Computed values

Task: estimate the DD-PBE0 on HSE06 geometries result for a Ge_N center in wurtzite GaN (charge +1, spin 1, about C3v symmetry, nucleus: Ga with 4 N at 1.96 Å, 3.31 Å from the atom with the most spin).
Answer: ⁶⁹Ga quadrupolar coupling constant C_Q 0.90 MHz and local spin population from Voronoi analysis -0.003 electrons

Q: What does DD-PBE0 on HSE06 geometries give for a nearest-neighbor Li_Zn–Si_Ga pair in InGaZnO₄ [P2/m, No. 10] (Ga and Zn ordered in rows, charge +1, spin 1/2, about C1 symmetry, nucleus: Ga with 5 O at 1.87 to 2.08 Å, 1.92 Å from the atom with the most spin)?
A: The ⁶⁹Ga quadrupolar coupling constant C_Q is 13.8 MHz and the local spin population from Voronoi analysis is -0.011 electrons.

Q: What does r²SCAN on HSE06 geometries give for a C_O center in monoclinic Ga₂O₃ (charge +1, spin 1/2, on the O site with 3 Ga at a mean 1.87 Å, about Cs symmetry, nucleus: Ga with 3 O at 1.83 to 1.91 Å and 1 C at 1.97 Å, 1.97 Å from the atom with the most spin, mean of 2 alike) (remark: this charge is never the stable one)?
A: The ⁶⁹Ga quadrupolar coupling constant C_Q is -32.5 MHz and the local spin population from Voronoi analysis is 0.013 electrons.

Q: What does DD-PBE0 on HSE06 geometries give for a nearest-neighbor C_O–Ga_Si pair in α-quartz SiO₂ (charge -1, spin 1, about C1 symmetry, nucleus: Ga with 3 O at 1.81 to 1.82 Å and 1 C at 1.89 Å, part of the defect, 1.89 Å from the atom with the most spin)?
A: The ⁶⁹Ga quadrupolar coupling constant C_Q is -29.3 MHz and the local spin population from Voronoi analysis is 0.025 electrons.